DFT results

YMoO3 (#62), (121) face by r2SCAN+U → ionization potential 4.38 eV